## cubic calcium zirconium trioxide
PBE results
mean electron effective mass: 0.53 m_e

## BaCaAu2Si2 [Pmm2, #25], -4.5% uniaxial strain along [001]
PBEsol results
volume: 24.0 Å³/atom

## NbCrSn [Ima2, #46]
PBE results
net magnetic moment: 0.54 μB/atom

## Au3InBi4 [P-3m1]
LAK results
remark: doubtful: it includes the strain energy of another functional's geometry
formation energy: 0.17 eV/atom